{"formula": "(010)-oriented SnAg2Se3 surface", "sg": "Imm2", "case": "AgSe-terminated, with SnSe beneath", "xc": "r²SCAN+rVV10", "scalar surface stress ½ Tr f (positive if tensile) [N/m]": -0.2}
{"formula": "low quartz (SiO2)", "case": "N–Li complex (N(O)–Li(i))", "xc": "HSE06 hybrid DFT", "(+/0) thermodynamic transition level above the valence band edge [eV]": 2.32, "(+/0) thermodynamic transition level below the conduction band edge [eV]": 5.46}
{"formula": "InP", "case": "Cr migration by the interstitial mechanism, zinc-blende, charge +1, unpaired electrons: 5", "xc": "r2SCAN meta-GGA", "migration barrier in all three dimensions [eV]": 0.78}
{"formula": "(010)-oriented IrSr surface", "sg": "Cmcm", "case": "Sr-terminated, with Ir beneath", "xc": "r2SCAN meta-GGA", "surface energy γ [J m⁻²]": 0.5}